DFT results

1. La5Mg2In [I4/mmm]: r²SCAN In 5p electron count per atom (filled states) 2.2, barycentre of the filled part of the In 5p band referenced to the Fermi energy -1.26 eV
2. Hg$_{2}$SeTe [No. 160]: r2SCAN+rVV10 ε$_{2}$ at 0.5 eV excluding the intraband (Drude) term 4.6, ε$_{2}$ at 0.75 eV excluding the intraband (Drude) term 3.9, ε$_{2}$ at 1 eV excluding the intraband (Drude) term 4.0, ε$_{2}$ at 1.25 eV excluding the intraband (Drude) term 4.1, ε$_{2}$ at 1.5 eV excluding the intraband (Drude) term 5.5, ε$_{2}$ at 2 eV excluding the intraband (Drude) term 11
3. potassium pentafluorotellurate [No. 57]: r²SCAN average Bader volume of K 18.8 Å³, average Bader volume of Te 18.2 Å³, average Bader volume of F 16.0 Å³
4. Ca$_{6}$Ni$_{2}$Sn [No. 71]: r²SCAN average net Bader charge per Ca atom 1.18 e, average net Bader charge per Ni atom -1.79 e, average net Bader charge per Sn atom -2.51 e
5. C$_{12}$H$_{8}$F$_{3}$N$_{3}$O [No. 2]: r2SCAN + spin-orbit coupling spin-splitting energy ΔE (VB) 0.00 meV, linear spin-splitting coefficient for holes 0.00 eV Å, spin splitting of the conduction band 0.00 meV, conduction band spin splitting parameter α$_{c}$ 0.00 eV Å
6. CuPt$_{6}$W [No. 123]: r²SCAN bulk resistivity times mean free path along the axis where the product is largest 16.9 ×10⁻¹⁶ Ω m²
7. FeGeHf [No. 62]: r²SCAN EFG tensor eigenvalue V$_{zz}$ for Hf -6.26 ×10²¹ V/m², asymmetry parameter η of the Hf EFG tensor 0.19, absolute value of the nuclear quadrupole coupling constant of hafnium 510 MHz, highest NQR transition frequency for Hf 109 MHz, EFG tensor eigenvalue V$_{zz}$ for Fe 1.92 ×10²¹ V/m², asymmetry parameter η of the Fe EFG tensor 0.74
8. Np2H2TeS [P-3m1]: HSE calculated VBM–CBM gap 1.41 eV